Computed values

MnScO3 [R3] by r²SCAN+U -> largest local moment 4.15 Bohr magnetons, μ_0M 0.21 T, FM stabilisation energy against the most favourable competing order -17 meV per magnetic atom; vs measured: MnScO3 (hexagonal, P63cm): ordered moment 4 μB (for Mn, 4.2 K, approximate)
L10 NiPd [P4/mmm] by r2SCAN meta-GGA -> heat of formation 0.04 eV per atom